With r²SCAN, we obtain for La2Ni3PtSn4 (P-4m2) a CIELAB lightness L* of 73, a CIELAB a* (+ red, − green) of 4, a CIELAB b* of 6 and a metric chroma C*_ab of 8.
Calculations on SrIrPdSn2 (P4/nmm) with r²SCAN yield a CIELAB lightness L* of 79, a CIELAB a* (+ red, − green) of 1, a CIELAB b* of 14 and a metric chroma C*_ab of 14.
Calculations on Sc2NS (P63/mmc) with r²SCAN yield a CIELAB lightness L* of 63, a CIELAB a* (+ red, − green) of -4, a CIELAB b* of 7 and a metric chroma C*_ab of 9.
Calculations on Co2Rh3 (C2/m) with r²SCAN yield a CIELAB lightness L* of 88, a CIELAB a* (+ red, − green) of 0.00, a CIELAB b* of 4 and a metric chroma C*_ab of 4.
Calculations on PtAgAu3 (C2/c) with r²SCAN yield a CIELAB lightness L* of 80, a CIELAB a* (+ red, − green) of 1, a CIELAB b* of 4 and a metric chroma C*_ab of 4.
Calculations on Pd5Pt4Al4 (I4/m) with r²SCAN yield a CIELAB lightness L* of 81, a CIELAB a* (+ red, − green) of 0.00, a CIELAB b* of 6 and a metric chroma C*_ab of 6.
With r²SCAN, we obtain for TiPd6Au2 (C2/m) a CIELAB lightness L* of 85, a CIELAB a* (+ red, − green) of -1, a CIELAB b* of 2 and a metric chroma C*_ab of 3.
With r²SCAN, we obtain for Y2HfRh5B2 (P4/mbm) a CIELAB lightness L* of 73, a CIELAB a* (+ red, − green) of 3, a CIELAB b* of 4 and a metric chroma C*_ab of 5.
Calculations on Mg2PtSi2 (C2/m) with r²SCAN yield a CIELAB lightness L* of 75, a CIELAB a* (+ red, − green) of 1, a CIELAB b* of 0.00 and a metric chroma C*_ab of 1.
Calculations on SrAu8Bi3 (R3m) with r²SCAN yield a CIELAB lightness L* of 81, a CIELAB a* (+ red, − green) of 3, a CIELAB b* of 0.00 and a metric chroma C*_ab of 3.
Calculations on Sc3RuGa3Ge2 (P-62m) with r²SCAN yield a CIELAB lightness L* of 75, a CIELAB a* (+ red, − green) of 2, a CIELAB b* of -5 and a metric chroma C*_ab of 5.
With r²SCAN, we obtain for YCoP (P63/mmc) a CIELAB lightness L* of 77, a CIELAB a* (+ red, − green) of -1, a CIELAB b* of 21 and a metric chroma C*_ab of 21.
With r²SCAN, we obtain for NbW3 (P4/mmm) a CIELAB lightness L* of 79, a CIELAB a* (+ red, − green) of 2, a CIELAB b* of 2 and a metric chroma C*_ab of 3.
With r²SCAN, we obtain for NbMoCo6 (P-6m2) a CIELAB lightness L* of 85, a CIELAB a* (+ red, − green) of -1, a CIELAB b* of -1 and a metric chroma C*_ab of 1.
With r²SCAN, we obtain for Y2AgZn2 (C2/m) a CIELAB lightness L* of 80, a CIELAB a* (+ red, − green) of 1, a CIELAB b* of 9 and a metric chroma C*_ab of 10.
Calculations on BaCaAg4 (P6/mmm) with r²SCAN yield a CIELAB lightness L* of 83, a CIELAB a* (+ red, − green) of 1, a CIELAB b* of 1 and a metric chroma C*_ab of 2.
Calculations on PtCu4 (I4/m) with r²SCAN yield a CIELAB lightness L* of 82, a CIELAB a* (+ red, − green) of 0.00, a CIELAB b* of 5 and a metric chroma C*_ab of 5.
Calculations on La3Ni2Ru (P4/mmm) with r²SCAN yield a CIELAB lightness L* of 79, a CIELAB a* (+ red, − green) of 0.00, a CIELAB b* of 2 and a metric chroma C*_ab of 2.
Calculations on RuIrZnSn (F-43m) with r²SCAN yield a CIELAB lightness L* of 74, a CIELAB a* (+ red, − green) of -5, a CIELAB b* of 6 and a metric chroma C*_ab of 8.
With r²SCAN, we obtain for Sc2CuAs (P2_1/m) a CIELAB lightness L* of 67, a CIELAB a* (+ red, − green) of 4, a CIELAB b* of -7 and a metric chroma C*_ab of 8.
With r²SCAN, we obtain for CaTaAs2 (R-3m) a CIELAB lightness L* of 64, a CIELAB a* (+ red, − green) of 9, a CIELAB b* of 1 and a metric chroma C*_ab of 9.
Calculations on Th3Ni2B2C3 (I4/mmm) with r²SCAN yield a CIELAB lightness L* of 72, a CIELAB a* (+ red, − green) of -2, a CIELAB b* of 0.00 and a metric chroma C*_ab of 2.
Calculations on Fe6CN (R-3) with r²SCAN yield a CIELAB lightness L* of 79, a CIELAB a* (+ red, − green) of 1, a CIELAB b* of 3 and a metric chroma C*_ab of 3.
Calculations on Sr2Ag3Al4Si (P-4m2) with r²SCAN yield a CIELAB lightness L* of 80, a CIELAB a* (+ red, − green) of 0.00, a CIELAB b* of 5 and a metric chroma C*_ab of 5.
Calculations on In3Ga7Sn2 (P2/m) with r²SCAN yield a CIELAB lightness L* of 93, a CIELAB a* (+ red, − green) of 0.00, a CIELAB b* of 0.00 and a metric chroma C*_ab of 0.00.
With r²SCAN, we obtain for Ti8Ta (I4/mmm) a CIELAB lightness L* of 76, a CIELAB a* (+ red, − green) of 2, a CIELAB b* of 1 and a metric chroma C*_ab of 2.
Calculations on Ta5Rh4Ir (P4/mmm) with r²SCAN yield a CIELAB lightness L* of 79, a CIELAB a* (+ red, − green) of -3, a CIELAB b* of -1 and a metric chroma C*_ab of 3.
With r²SCAN, we obtain for V4Cr3 (R-3m) a CIELAB lightness L* of 81, a CIELAB a* (+ red, − green) of 0.00, a CIELAB b* of 2 and a metric chroma C*_ab of 2.
Calculations on NiRu2Ga3 (Cmmm) with r²SCAN yield a CIELAB lightness L* of 75, a CIELAB a* (+ red, − green) of 0.00, a CIELAB b* of 2 and a metric chroma C*_ab of 3.
Calculations on Mo3Al8 (C2/m) with r²SCAN yield a CIELAB lightness L* of 76, a CIELAB a* (+ red, − green) of 0.00, a CIELAB b* of -2 and a metric chroma C*_ab of 2.
Calculations on La2Rh4P3 (I-4m2) with r²SCAN yield a CIELAB lightness L* of 73, a CIELAB a* (+ red, − green) of 0.00, a CIELAB b* of -2 and a metric chroma C*_ab of 2.
Calculations on BaSrZnGe (F-43m) with r²SCAN yield a CIELAB lightness L* of 80, a CIELAB a* (+ red, − green) of -2, a CIELAB b* of -10 and a metric chroma C*_ab of 10.